Relaxed structures from a DFT study of the gas-phase protolysis AlH(CH3)2 + (CH3)2NNH2 → Al(CH3N(CH3)NH)(CH3)2 + H2

They can include metastable forms and fragments. Learned potentials proposed many of the starting structures.

The reactants' complex (1 Al, 4 C, 15 H and 2 N atoms, singlet), relaxed in ωB97X-D3(BJ):
22
pbc="F F F"
Al 0.566 0.59 0.951
C 2.168 -0.538 1.147
H 2.829 -0.137 1.936
H 2.777 -0.585 0.226
H 1.921 -1.574 1.437
C 0.759 2.256 -0.096
H -0.15 2.881 -0.124
H 1.553 2.881 0.35
H 1.069 2.075 -1.141
H -0.442 0.646 2.22
C -1.865 0.288 -0.615
H -2.617 -0.321 -1.149
H -2.316 0.733 0.283
H -1.511 1.092 -1.271
N -0.725 -0.552 -0.207
C -0.024 -1.103 -1.379
H 0.8 -1.732 -1.028
H -0.714 -1.705 -1.996
H 0.373 -0.272 -1.98
N -1.134 -1.642 0.625
H -2.004 -2.028 0.262
H -1.313 -1.252 1.548
